First-principles data

Q: What does DFT (PBEsol) give for ordered Si0.5Sn0.5 (space group P-6m2) (-0.8% biaxial strain parallel to (0001))?
A: The strain energy per atom is 1.703 meV per atom and the average in-plane stress (tensile positive) is -1.221 GPa.

Q: What does DFT (PBEsol) give for Ba2AsCl (space group R-3m)?
A: The bulk modulus K is 28 GPa.

Q: What does r2SCAN meta-GGA give for Zr2ReRh (space group P4/mmm)?
A: The formation energy is -0.66 eV/atom.

Task: estimate the HSEsol result for Cu4Zn2Sn2Se7S (space group P1) (at 1.5 GPa).
Answer: calculated E_gap 0.72 eV